Calculated properties

| Crystal | Space group | Case | Theory | Remark | Surface energy per unit area [J/m²] |
|---|---|---|---|---|---|
| CuAuO2 | P2_1/c, #14 | (1 1 0)-oriented surface | r2SCAN+U | - | 0.82 |
| PdPt4S5 | Cccm, #66 | (0 1 0)-oriented surface | r²SCAN | may be polar | 1.34 |